{"formula": "alpha-cristobalite SiO2", "sg": "P41212", "case": "Ge substituting for Si, 1 in 8", "measured": "undoped SiO2 (amorphous, fused silica): band gap = 8.9 eV", "xc": "WC", "calculated max. energy gap near E_F [eV]": 4.930, "calculated energy gap between occupied and unoccupied states [eV]": 4.930}
{"formula": "trigonal GeSSe", "sg": "P3m1, #156", "xc": "LDA", "Hill shear modulus [GPa]": 18.92, "E_VRH [GPa]": 49.27, "elastic modulus C11 [GPa]": 116.4, "elastic modulus C12 [GPa]": 51.29, "elastic modulus C13 [GPa]": 23.85, "elastic modulus C33 [GPa]": 32.65}
{"formula": "monoclinic Al4Ni3", "sg": "C2/m, #12", "case": "(001) slab, slab thickness = 9.1 Å", "xc": "PBEsol", "WF [eV]": 4.5}
{"formula": "cubic Li3As", "sg": "Pm-3m, #221", "case": "(111) slab, slab thickness = 9.1 Å", "xc": "PBEsol", "DOS near E_F (about ±0.2 eV) [states/eV per atom]": 0.402}